Calculated properties

TASK predicts that the oxygen-vacancy–nitrogen complex near the interface of o-Hf₀.₅Zr₀.₅O₂(100) grown on a-SiO₂ (0.3 Å from interface 1, on the orthorhombic Hf₀.₅Zr₀.₅O₂ side) (remark: one site in one model; a metastable level in HSE06; the passivant doesn't stay bonded at the defect; includes a wider rearrangement of the stack; the same calculation in HSE06 missed its lab check) has an Et − EV (+4/+3, o-Hf₀.₅Zr₀.₅O₂) of 0.68 eV. r²SCAN gives hydrogen interstitial near the interface between orthorhombic Hf₀.₅Zr₀.₅O₂(100) and amorphous Al₂O₃ (distance to interface 2 = 2.1 Å, in a-Al₂O₃, CN(O) = 1 at q = +1, CN(Al) = 1 at q = -1) (remark: one site in one model; the same calculation in HSE06 missed its lab check) an Et − EV (+1/-1, o-Hf₀.₅Zr₀.₅O₂) of 3.12 eV.